Computed values

r²SCAN gives Ca3Cu8Sn4 in P63mc a mean atomic volume of 18.3 Å3/atom.

r²SCAN predicts that SnMg2GeP4(100) in I-4 has a surface energy of 0.94 J/m^2.

r²SCAN predicts that DyCd8 in I4/mmm has a shear modulus of elasticity of 20 GPa and an E-modulus of 54 GPa.

HSE06, as a correction to r2SCAN+rVV10 predicts that InBiS(001) in Pnma has an E_vac − E_VBM (HSE06) of 5.46 eV and a hybrid-functional (HSE06) electron affinity at the most stable facet of 4.44 eV.